{"compound": "O4RuW", "system": "(100) thin film, about 10 Å thick ({110} on the underlying tetragonal axes), with Se for the outermost O", "method": "DFT (PBE)", "mean nearest-neighbour distance [angstrom]": 1.999, "distance between the outermost atomic planes [angstrom]": 11.17, "nearest-neighbour distance from a substitution site to the rest of the slab [angstrom]": 2.377}
{"compound": "MoO4W (0 1 0)", "space_group": "No. 65", "system": "14.0 Å film", "method": "PET-OMAD-S (machine-learned potential)", "specific surface energy [J/m²]": 1.49}
{"compound": "GeSi5", "space_group": "No. 164", "system": "Al replacing Ge, 1 in 8", "method": "BLYP", "remark": "doubtful", "net μ_spin per cell [μ_B]": 0.333, "largest on-site spin moment [μ_B]": 0.022}
{"compound": "GaInO4Zn (11-20)", "space_group": "No. 160", "system": "8.2 Å film", "method": "DFT (PBEsol)", "remark": "doubtful: it includes the strain energy of another functional's geometry", "specific surface energy [J/m²]": 1.12}
{"compound": "CoNiSnSi", "space_group": "P4mm", "system": "(110) surface, 9.1 Å film", "method": "DFT (PBEsol)", "computed bandgap [eV]": 0.00}
{"compound": "AlNaO6Si2 jadeite", "system": "neutral Al vacancy, 40-atom cell", "method": "DFT (PBEsol)", "computed largest gap near E_F [eV]": 5.119, "computed ε(lowest unoccupied) − ε(highest occupied) [eV]": 0.000}
{"compound": "CdMg2O6Zn3", "space_group": "No. 8", "system": "Li replacing Mg (site 2 of 2), 1 in 6", "method": "PET-MAD-S 1.6 (machine-learned potential)", "substitution energy E_sub [eV]": 3.09}
{"compound": "B6Ba3GeO16Sn", "space_group": "No. 1", "method": "DFT (PBE)", "volume [Å³/atom]": 12.9}